Calculated properties

According to LAK on r2SCAN geometries, an In atom (neighbours O at 2.04, 2.07, 2.11 and 2.11 Å; nearest metal Zn at 3.16 Å; 3.92 Å from the defect) at an O vacancy (charge +2; the missing O was bonded to 3 Ga; nearest metals Ga at 1.7 Å, Ga at 2.1 Å, Ga at 2.7 Å, Ga at 2.7 Å and In at 3.3 Å) in amorphous InGaZnO4 (cooled at 3 K/ps) (remark: such values missed their lab check, which had only other elements; a learned potential made the glass; includes a lasting rearrangement of the glass) has a ¹¹⁵In NMR quadrupolar coupling parameter C_Q of -214 MHz and an EFG asymmetry parameter η of 0.24.